{"compound": "(2×2)-O/Ru(0001) (0.25 ML, hcp hollow)", "system": "surface Ru atom (bonded to 9 Ru, and to Cl of the adsorbate; 1.2 Å below the adsorbate-free surface's top heavy atom) beside intact adsorbed SiH2Cl2, coverage 0.99 per nm²", "method": "r2SCAN+rVV10", "remark": "at best metastable, as a reacted form is lower", "shortest bond length Ru-Ru [Å]": 2.58, "longest bond length Ru-Ru [Å]": 2.72, "bond length Ru-Cl (to the adsorbate) [Å]": 2.56}